Calculated properties

| Formula | Symmetry | Theory | Result |
|---|---|---|---|
| DyCrTeO6 | P-31c | r2SCAN+U | O-site V_zz 9.72 ×10²¹ V/m²; asymmetry parameter η of the O EFG tensor 0.71; absolute value of eQV_zz/h at the oxygen nucleus 6.02 MHz; highest O NQR frequency 1.67 MHz |
| Ti6Ge2As | P-62m | r2SCAN | Ge-site V_zz 7.09 ×10²¹ V/m²; asymmetry parameter η of the Ge EFG tensor 0.00; absolute value of eQV_zz/h at the germanium nucleus 33.6 MHz; highest Ge NQR frequency 5.60 MHz; As-site V_zz -5.89 ×10²¹ V/m²; asymmetry parameter η of the As EFG tensor 0.00 |